Simulation summary

When NbWMo$_2$ [No. 35] is calculated with DFT (PBE), the unit cell dimension a is 3.192 angstrom, the lattice parameter b is 4.529 angstrom, the c-axis length is 9.063 angstrom, the ρ is 11.88 g/cc, the average nearest-neighbor distance is 2.734 angstrom and the closest atom–atom distance is 2.718 angstrom.

We ran PBE+D3(BJ) on PTeAsSe$_2$ [No. 8] and found that its unit cell dimension a is 13.28 angstrom, its lattice parameter b is 3.759 angstrom, its c-axis length is 9.319 angstrom, its ρ is 5.616 g/cc, its average nearest-neighbor distance is 2.517 angstrom and its lattice angle β of the conventional cell is 95.76 degrees.